Calculated properties

Within WC, orthorhombic Li₅Y₃ intermetallic (No. 38) (remark: doubtful: it includes the strain energy of another functional's geometry) is found to have a ΔH_f of 0.19 eV atom⁻¹. cubic dinickel orthosilicate (Ni₂SiO₄) (No. 227) was studied in PBEsol+U, where its magnetization M equals 0.57 μB/atom.